compound, space group, system, method, "calculated direct gap Eg,dir [eV]"
C10H16N2O2, P-1, at 0.5 GPa, HISS, 4.556
LaYAl2O6, Imm2, at 9 GPa, HSE06@PBE, 5.976